α-quartz GeO₂, P substituting for Ge paired with Y substituting for Ge, charge +1, spin 1/2, about C1 symmetry, nucleus: P with 4 O at 1.49 to 1.56 Å, part of the defect, 3.65 Å from the atom with the most spin
functional: PBEsol on HSE06 geometries
remark: a lower, rearranged state exists; the isotropic part lacks core polarization; in a test radical the isotropic part was over 25% off the all-electron value
isotropic ³¹P hyperfine coupling constant: -0.76 MHz
b(³¹P) (A∥ = a + 2b): 0.51 MHz

Mg-doped InSb (F-43m, 9.0×10²⁰ cm⁻³, 6.25% of In sites substituted), neutral dopant repeated periodically, cell clamped at the dopant-free r2SCAN+rVV10 lattice, SO coupling ignored
functional: r2SCAN meta-GGA
remark: not checked against measurements
ΔE_VBM (doped minus undoped, host cores aligned): 0.046 eV
Bloch character retained by the valence band edge: 99 %
atom-projected weight of Mg at the valence band edge E_V: 0.4 %
ΔE_CBM (doped minus undoped, host cores aligned): 0.194 eV
fraction of spectral weight preserved at the conduction band edge: 95 %
Mg-projected weight of the conduction-band edge: 0.8 %

gaseous SiH2Me2, name: dimethylsilane
functional: G0W0@ωB97X-D3(BJ)//ωB97X-D3(BJ)
remark: not checked against measurements
E_B of occupied level 7 (numbered from the HOMO, degenerate levels grouped): 22.4 eV
E_B of occupied level 8 (numbered from the HOMO, degenerate levels grouped): 23.0 eV

a-HfO₂ with OH coverage of 6.7 nm⁻², C atom (in C7H11HfN; bonded to 3 H and N; one of 2 alike) of the adsorbed product of the step O-H* + O-Hf(C5H5)(NMe2)2* → (O)2Hf(C5H5)(NMe2)* + HNMe2 (earlier: HfCp(NMe2)3 binds at O-H and loses NMe2 as HNMe2), adsorbate coverage of 0.84 per nm²
functional: HSE06 ΔSCF on r2SCAN+rVV10 geometries
remark: not checked against measurements; one small patch, and a learned potential made the glass; the product may have lower forms
C 1s CLS (reference: C bonded to 3 H and 1 N in CpHf(NMe2)3 gas): -0.94 eV

Si on Ga's site with added H near the interface of Si3N4 on the polar faces of GaN, in the GaN, 3.3 Å away from interface 1 with Si₃N₄, gallium face (0001)
functional: r2SCAN meta-GGA
remark: one site in one model; the passivant doesn't stay bonded at the defect; this method missed its lab check
N-H bond distance, charge state +2: 1.018 Å
harmonic N-H stretching-mode wavenumber (q = +2): 3418 cm^-1
anharmonic ν̃(N–H) stretch, charge state +2: 3247 cm^-1
harmonic N–deuterium stretch wavenumber, q = +2: 2498 cm^-1
anharmonic ν(N-D), q = +2: 2406 cm^-1

amorphous In-Ga-Zn oxide (In:Ga:Zn = 1:3:6), Zn atom (bonded to 4 O; 3.26 Å from the defect) at interstitial H (charge +1; as a hydroxyl; nearest metals Zn at 2.2 Å, Zn at 2.4 Å, Ga at 2.4 Å, In at 2.7 Å and Zn at 2.8 Å)
functional: r2SCAN meta-GGA
remark: such values missed their lab check; a learned potential made the glass
⁶⁷Zn quadrupole coupling constant (C_Q): 22.3 MHz
asymmetry parameter of the nuclear quadrupole interaction: 0.82

6-cation-layer free-standing (001) slab of α-PbO₂-structured TiO₂ (Pbcn), 3 H₂O adsorbed per side per 50 Å², (2×1) surface unit cell, indices of the 4.5 × 5.5 × 4.9 Å bulk cell
functional: one-shot HSE06 on r2SCAN+rVV10 orbitals and geometries
remark: not checked against measurements; sensitive to the arrangement of H; the k-mesh can miss a band edge
ionisation energy I (mean of top and bottom faces): 7.26 eV

p(2×2)-O on Ru(0001) at a quarter monolayer in hcp hollows, band of the C-C stretch of CH bonded to two C and Ru (mixed with the bend of CH bonded to two C and two Ru; bend of CH bonded to two C and Ru; the 2nd highest in wavenumber of 3 such; one mode per cell) at the reacting site after the step RuCp2 → C10H9Ru* + H* (RuCp2 dissociates at a C-H bond of a ring), A_cell = 1.0 nm²
functional: r2SCAN+rVV10
remark: not checked against measurements; the product may have lower forms
I_IR per cell (E ⊥ surface): 0.0 km/mol

bixbyite In₂O₃ exposing an adsorbate-free (111) plane, surface In atom (bonded to 5 O, and to N of the adsorbate; 1.0 Å below the adsorbate-free surface's top heavy atom; one of 2 alike) beside intact adsorbed SiMe2(NMe2)2, adsorbate coverage of 0.56 per nm²
functional: HSE06 ΔSCF on r2SCAN+rVV10 geometries
remark: its lab check passed, but had no case like this; its calibration, in a metal, may not carry over
binding energy E_b of the indium 3d5/2 level with respect to the vacuum level of the surface without adsorbates (calibrated to one measured line): 449.50 eV

a-ZnSnO₃, reaction Sn-O + NH3 → Sn-NH2 + H-O of one molecule with one Sn-O bond, at the bond with the lowest TS energy found
functional: PBE0-D3(BJ) on r2SCAN+rVV10 geometries
remark: barely checked against measurements; a learned potential made the glass; probably about 0.2 eV too low, to judge by coupled cluster on molecules; the search is unsure in glasses with a metal; the attacked bond doesn't fully break; a higher saddle may lie on the way
E_act with respect to the molecule's most favorable state next to the bond: 0.50 eV

3C-SiC (F-43m) containing 3.0×10²¹ cm⁻³ of substitutional S_Si (6.25% of the Si sublattice), neutral impurities periodically arranged on sites of 3m symmetry, undoped crystal's r2SCAN cell dimensions, no spin-orbit interaction
functional: r2SCAN meta-GGA
remark: not checked against measurements; another form is close in energy, and other methods may prefer it; one dopant per cell can't show mixed charge states
number of free carriers per dopant atom in the host bands: 0.00

α-cristobalite SiO₂(101) slab terminated by 4.9 single Si–OH groups per nm² of surface, etch step (*O)SiF3 + HF(g) + MeOH(g) → *OH + CH3OH(g) + SiF4(g) (HF breaking the last Si-O back bond, with MeOH as the proton's relay; once the site has reacted with 2 HF), 1.63 nm² slab model
functional: r2SCAN+rVV10
highest occupied orbital energy of the initial slab on the absolute vacuum scale: -8.26 eV
position of the slab's lowest empty level prior to reaction, with the vacuum level set to zero: -1.62 eV
E_HOMO of the reacted slab (E_vac = 0, any gas product removed): -7.92 eV
lowest unoccupied eigenvalue of the reacted slab, referenced to the vacuum level, with no gas-phase products present: -1.45 eV

GaN, Co substituting for Ga, charge +1, spin 5/2, about C3v symmetry, nucleus: Co with 4 N at 1.90 to 1.91 Å, part of the defect and with the most spin
functional: PBEsol on HSE06 geometries
integrated spin magnetization in the atom's Voronoi volume: 2.890 electrons

the aqueous cleavage of the Si-O bond of SiF3-OAl(OH)2(H2O) (a cluster model of a silicate of Al) by water (helped by H3PO4), 3 further explicit waters, etchant at 1 mol/L, an alternative to the lowest path found, associative path
functional: r2SCAN-D4/SMD//B3LYP-D4
remark: this method missed its lab check; the metal has fewer neighbors than in many solids, so may react far more easily than its film; the metal may hold too few waters; forms with a further bridge, which can be much lower, were left out
effective activation Gibbs energy at 25 °C (maximum rise above the lowest preceding minimum, reactants included): 54.6 kJ mol⁻¹

reaction Ni(Cp)* → Ni(cyclo[CCHCHCHCH])* + H* on Ni(111)
functional: harmonic transition-state theory on r2SCAN+rVV10//rev-vdW-DF2
remark: the same calculation in rev-vdW-DF2 missed its lab check on barriers; an adsorbate's ring lies on the surface, and has nearly left its metal; the barrier may be too low, as DFT didn't follow the whole path
log10 of the reverse rate coefficient in s⁻¹ per surface site at 300 °C, for unit coverages of the reacting species: 7.3

a Si vacancy near the interface of HfO2/SiO2 on Si0.5Ge0.5(001) strained to Si, 7.4 Å into the Si0.5Ge0.5 from interface 1, the upper (001) face of Si0.5Ge0.5 against SiO2, at a site bonded to 4 Si
functional: HSE06 hybrid DFT
remark: one site in one model; the defect moves or rebonds away from this site; its rebonding leaves an atom further out short of a bond; not converged with the cell's size; this method missed its lab check
E(+1/-2) − E_V, with E_V of Si₀.₅Ge₀.₅: 0.19 eV
energy from the +1/-2 defect transition level up to the Si₀.₅Ge₀.₅ CBM: 0.54 eV
trap energy E_T − E_V for the +1/-2 transition, with respect to the a-SiO₂ valence band: 4.71 eV
E_CBM(a-SiO₂) − ε(+1/-2): 2.77 eV
trap energy E_T − E_V for the +1/-2 transition, with respect to the a-HfO₂ valence band: 3.92 eV
E_CBM(a-HfO₂) − ε(+1/-2): 1.63 eV

AlN, Y substituting for Al paired with Y substituting for Al, charge -1, spin 1/2, about Cs symmetry, nucleus: Al with 4 N at 1.79 to 1.92 Å, 3.28 Å from the atom with the most spin
functional: DD-PBE0 on HSE06 geometries
integrated spin magnetization in the atom's Voronoi volume: 0.004 electrons

β-Ga₂O₃ in C2/m, Fe substituting for Ga, charge -1, spin 2, on the Ga site with 6 O at a mean 2.00 Å, about Cs symmetry, nucleus: Ga with 6 O at 1.95 to 2.10 Å, 3.11 Å from the atom with the most spin, mean of 2 alike
functional: r2SCAN on HSE06 geometries
remark: the isotropic part lacks core polarization; in a test radical the isotropic part was over 25% off the all-electron value
⁶⁹Ga isotropic hyperfine coupling: 2.88 MHz
Ga-69 dipolar hyperfine constant A_dip (A∥ = A_iso + 2A_dip): 0.60 MHz

hydroxylated rutile SnO2(110), with 4.7 terminal OH and 4.7 bridging OH per nm², reaction OH* + MeOH → OMe* + H2O (surface group's replacement), 1.29 nm² cell
functional: RPBE//r2SCAN+rVV10
remark: not checked against measurements; sensitive to the slab's thickness
energy of adsorption before reaction, with negative values for bound states: -0.19 eV
E_rxn (separated products vs. separated reactants): 0.22 eV

Ni interstitial in amorphous SiOCN with an H content of 11%, for q = 0, averaged over cells with only the lowest-energy site of each counted
functional: HSE06 on r2SCAN geometries
remark: not checked against measurements; the glass is a bond-switching model
solution energy (atomic Ni reference): -2.32 eV

amorphous Ga-Zn-O with Ga:Zn = 1:1, O atom (bonded to 2 Ga and 1 Zn; 2.81 Å from the defect) at an O vacancy holding one H (charge -1; as H on metal; the missing O was bonded to 2 Ga and 1 Zn; nearest metals Ga at 1.7 Å, Ga at 2.0 Å, Zn at 2.2 Å, Ga at 3.6 Å and Ga at 3.6 Å)
functional: r2SCAN meta-GGA
remark: such values missed their lab check; a learned potential made the glass; metals trap two of the electrons
¹⁷O C_Q: 4.75 MHz
asymmetry parameter of the nuclear quadrupole interaction: 0.45

N replacing O near the interface of an amorphous HfO₂ layer on amorphous SiO₂, a-HfO₂ side, 0.7 Å from interface 1, local coordination 1 Hf + 1 Si
functional: r2SCAN meta-GGA
remark: one site in one model; shallow levels aren't counted
preferred charge state for a Fermi level at the valence band top of amorphous HfO₂: 2 e
most stable charge state when E_F lies at the CBM of a-HfO₂: -1 e

near-interfacial C DB (three back bonds to Si) with added Cl in a stack of Al₂O₃ on (0001)-face 4H-SiC, 1.0 Å from the Al₂O₃/4H-SiC(000-1) C-face interface (interface 2), on the 4H-SiC side
functional: HISS
remark: one site in one model; a metastable level in HSE06; a lower structure may be missing; includes a wider rearrangement of the stack; the carrier is trapped on other atoms nearby; the same calculation in HSE06 missed its lab check
(0/-1) charge transition level above the VBM of 4H-SiC: 1.86 eV

fluorinated monoclinic ZrO₂(-111) at a coverage of 18.0 F nm⁻², recoil ejection of ZrF from the surface, outward normal kick, whole ZrF moiety, anchored by 3 Zr-O and 4 Zr-F bonds, Zr 1.80 Å below the highest atom, 1.33 nm² cell, 0 K
functional: r2SCAN molecular dynamics
remark: not checked against measurements
estimated outward translational kinetic energy of emitted ZrF₃ far from the surface, given a recoil of 16.89 eV: 1.83 eV
estimated outward translational kinetic energy of emitted ZrF₃ far from the surface, given a recoil of 28.15 eV: 12.80 eV